First-principles data

crystal; symmetry; system; functional; result
NaTiS2; No. 164; -; DFT-LDA; "DOS within ~0.2 eV of E_F 0.549 states/eV per atom; average band velocity magnitude at E_F 3.448 10⁵ m/s"
SrCd4Mg; No. 123; -; PBEsol+SOC; DOS within ~0.2 eV of E_F 0.388 states/eV per atom
Ti3Fe2Pd; No. 123; +2% biaxial strain in the (001) plane; r²SCAN; "DOS within ~0.2 eV of E_F 0.681 states/eV per atom; strain-induced change in total energy 8.267 meV per atom; ⟨σ_∥⟩ (tension positive) 4.750 GPa"
NbVCl6; Fm-3m; -; GGA-PBEsol; "DOS within ~0.2 eV of E_F 0.567 states/eV per atom; spin polarization near E_F -36.17 %; largest local spin magnetic moment μ_spin 1.971 μB"
Ga5As2Sb3; No. 160; +1.5% biaxial strain in the (0001) plane; GGA-PBEsol; "DOS within ~0.2 eV of E_F 0.047 states/eV per atom; strain-induced change in total energy 4.246 meV per atom; ⟨σ_∥⟩ (tension positive) 1.777 GPa"
LaCuGe; No. 187; +0.75% biaxial strain in the (0001) plane; r²SCAN; "DOS within ~0.2 eV of E_F 0.513 states/eV per atom; average band velocity magnitude at E_F 2.539 10⁵ m/s; strain-induced change in total energy 1.494 meV per atom; ⟨σ_∥⟩ (tension positive) 1.475 GPa"
HfIrIn5; No. 123; -; WC; DOS within ~0.2 eV of E_F 0.451 states/eV per atom
La2Ru3CoAl4; No. 115; -; GGA-PBEsol; "DOS within ~0.2 eV of E_F 0.511 states/eV per atom; Hill shear modulus 24.69 GPa; Young's modulus (Voigt–Reuss–Hill average) 68.85 GPa; elastic constant C11 158.7 GPa; elastic constant C12 106.6 GPa; elastic constant C13 73.23 GPa"
CoAgCu3; No. 160; -; GGA-PBEsol; "DOS within ~0.2 eV of E_F 0.575 states/eV per atom; spin polarization near E_F -47.39 %; largest local spin magnetic moment μ_spin 1.590 μB"
Ti6IrCu; No. 139; -; WC; DOS within ~0.2 eV of E_F 1.000 states/eV per atom
RuGa; No. 71; -; HSE; "DOS within ~0.2 eV of E_F 0.426 states/eV per atom; average band velocity magnitude at E_F 6.862 10⁵ m/s"
Hf3Pb; No. 63; -; HSE; DOS within ~0.2 eV of E_F 0.576 states/eV per atom
In2B3NSb4; No. 160; -; SOGGA; DOS within ~0.2 eV of E_F 0.275 states/eV per atom
Fr2AgBr6; Fm-3m; -; GGA-PBEsol; DOS within ~0.2 eV of E_F 0.374 states/eV per atom
Gd2C; No. 166; -2% uniaxial strain along [0001]; HSE; "DOS within ~0.2 eV of E_F 0.327 states/eV per atom; spin polarization near E_F 9.94 %; largest local spin magnetic moment μ_spin 7.182 μB; strain-induced change in total energy 1.591 meV per atom; σ (uniaxial, tension positive) -1.342 GPa"
TlAlPAs; I41md; on the lattice of ScAlPAs; r²SCAN; DOS within ~0.2 eV of E_F 0.359 states/eV per atom
FeAg8; No. 139; -; r²SCAN; "DOS within ~0.2 eV of E_F 0.599 states/eV per atom; spin polarization near E_F -56.97 %; largest local spin magnetic moment μ_spin 3.194 μB"
Pb2CaNBi; No. 123; -; BEEF-vdW; DOS within ~0.2 eV of E_F 0.365 states/eV per atom
hexagonal Sb2Te; P-3m1; -1.5% uniaxial strain along [11-20]; r²SCAN+D3(BJ); "DOS within ~0.2 eV of E_F 0.074 states/eV per atom; strain-induced change in total energy 1.158 meV per atom; σ (uniaxial, tension positive) -0.749 GPa"
RuCrAs2; No. 26; -; r²SCAN; "DOS within ~0.2 eV of E_F 0.410 states/eV per atom; spin polarization near E_F -34.87 %; largest local spin magnetic moment μ_spin 3.034 μB"
Rh2Cu7; No. 69; on the lattice of Rh2Pt7; HSE; DOS within ~0.2 eV of E_F 0.509 states/eV per atom
MoRu8; No. 139; -; HSE03; DOS within ~0.2 eV of E_F 0.900 states/eV per atom
Mo2As3; No. 12; -0.8% biaxial strain in the (001) plane; HSE; DOS within ~0.2 eV of E_F 0.256 states/eV per atom
CaZnSi; No. 194; -; HSE; DOS within ~0.2 eV of E_F 0.106 states/eV per atom